Computed values

When Mg4ZnGa2 in R-3m is calculated with DFT (r2SCAN), the unscreened plasma energy of free electrons is 6.01 eV, the least unscreened plasma energy over polarisations is 5.93 eV, the lowest plasmon is 12.36 eV, the plasmonic quality −ε1/ε2 at 633 nm is 0.50, the sunlight absorbed by an opaque piece is 29 % and the daylight through a 10 nm film is 11 %. We ran DFT (r2SCAN) on NiCu<sub>4</sub>Au<sub>5</sub> in #123 and found that its reflectance (450 nm) is 54 %, its reflectance (550 nm) is 64 %, its reflectance (633 nm) is 70 % and its reflectance (650 nm) is 72 %. We ran DFT (r2SCAN) on Y3In4 in R-3 and found that its interband ε2 (3 eV) is 12 and its interband ε2 (5 eV) is 6.9. When the 121Sb Mössbauer spectrum of Ti<sub>5</sub>VSb<sub>2</sub> in #115 is calculated with DFT (r2SCAN), the isomer shift against InSb (Sb) is 3.04 mm/s, the quadrupole coupling (Sb) is 1.37 mm/s, the field gradient Vzz (Sb) is -3.13 ×10²¹ V/m² and the field gradient's asymmetry (Sb) is 0.18. When monoclinic B4CuO10Tm2 in #14 is calculated with r²SCAN+U, the mean Bader charge (Tm) is 2.26 e, the mean Bader charge (Cu) is 1.23 e, the mean Bader charge (B) is 2.43 e and the mean Bader charge (O) is -1.55 e. When Ra<sub>3</sub>CaPb<sub>2</sub>O<sub>6</sub> in #164 is calculated with DFT (r2SCAN), the volume is 20.6 Å³/atom. When Ac<sub>3</sub>MnGa<sub>2</sub>O<sub>9</sub> in #12 is calculated with r²SCAN+U shifted to the HSE06 gap, the calculated onset above band gap is 0.49 eV, the onset of direct absorption at 10 per μm is 4.75 eV, the direct absorption at 589 nm is 0.00 per μm and the efficiency of an ideal solar cell 0.5 μm thick by direct absorption is 7.9 %. We ran DFT (r2SCAN) on AgPb<sub>2</sub>PuO<sub>6</sub> in #146 and found that its electron mass (in the ab plane) is 13 m_e. When hexagonal magnesium diboride is calculated with DFT (r2SCAN), the mean Bader basin volume (Mg) is 4.9 Å³ and the mean Bader basin volume (B) is 11.8 Å³. We ran DFT (r2SCAN) on Ca<sub>6</sub>Ir<sub>7</sub>Al<sub>16</sub> in #225 and found that its calculated band gap is 0.00 eV. We ran GW (G0W0 from r²SCAN) on Cs<sub>2</sub>LiY(BH<sub>4</sub>)<sub>6</sub> in #202 and found that its calculated band gap is 8.20 eV. When Sc3AsS in Pnma is calculated with DFT (r2SCAN), the states at the Fermi level is 0.62 per eV per atom. When MgAl<sub>2</sub>Si<sub>6</sub>O<sub>16</sub> in #1 is calculated with DFT (r2SCAN), the elastic constant (C45) is -1.5 GPa, the elastic constant (C46) is -1.6 GPa and the elastic constant (C56) is 4.5 GPa. When K<sub>2</sub>TlRhBr<sub>6</sub> in #148 is calculated with r²SCAN+rVV10, the nearest neighbours (Rh–Br) is 2.50 Å, the nearest neighbours (Tl–Br) is 3.13 Å and the nearest neighbours (K–Br) is 3.30 Å. We ran r²SCAN+rVV10 on Li<sub>3</sub>ZrCl<sub>7</sub> in #8 and found that its distance to the next valence band is 0.18 eV. We ran DFT (r2SCAN) on Ta<sub>10</sub>Ge<sub>7</sub> in #162 and found that its states at Fermi level with spin-orbit coupling is 0.43 per eV per atom. When Sc<sub>4</sub>Pd<sub>3</sub>Ga<sub>16</sub> in #123 is calculated with DFT (r2SCAN), the interband ε2 (0.5 eV) is 40, the interband ε2 (0.75 eV) is 44, the interband ε2 (1 eV) is 39, the interband ε2 (1.25 eV) is 41, the interband ε2 (1.5 eV) is 44 and the interband ε2 (2 eV) is 33. We ran DFT (r2SCAN) on NaAtO2F2 in Cmcm and found that its volume is 15.6 Å³/atom. When LiCuHfSe<sub>3</sub> in #11 is calculated with DFT (r2SCAN), the electron effective mass is 0.52 m_e. When K<sub>2</sub>Tl<sub>3</sub>NpS<sub>6</sub> in #12 is calculated with r²SCAN+rVV10, the energy above hull is 137 meV/atom, the cohesive energy is 3.62 eV/atom, the density is 5.56 g/cm³ and the formation energy with spin-orbit coupling is -0.922 eV/atom. When HfZr<sub>5</sub>Rh<sub>6</sub> in #12 is calculated with DFT (r2SCAN), the unscreened plasma energy of free electrons is 3.71 eV, the least unscreened plasma energy over polarisations is 2.51 eV, the lowest plasmon is 12.29 eV, the sunlight absorbed by an opaque piece is 44 %, the daylight through a 10 nm film is 24 % and the width of hyperbolic range is 0.00 eV. We ran r²SCAN+U on orthorhombic erbium chromite and found that its mean Bader charge (Er) is 2.20 e, its mean Bader charge (Cr) is 1.85 e and its mean Bader charge (O) is -1.35 e. When Ta<sub>3</sub>NbZn<sub>8</sub> in #156 is calculated with DFT (r2SCAN), the interband ε2 (0.5 eV) is 79, the interband ε2 (0.75 eV) is 44, the interband ε2 (1 eV) is 40, the interband ε2 (1.25 eV) is 40, the interband ε2 (1.5 eV) is 34 and the interband ε2 (2 eV) is 19. We ran r²SCAN+rVV10 on Rb<sub>4</sub>PaU<sub>3</sub>S<sub>12</sub> in #229 and found that its distance to the next valence band of its spin is 0.00 eV.